Calculated properties

Compound  Space group  Method  Density [g/cc]  Energy relative to the most stable decomposition products [meV/atom]  Density of states at the Fermi level [per eV per atom]
praseodymium thorium nitride (Pr3Th4N7)  R3, no. 146  DFT-r2SCAN  9.85  5  0.33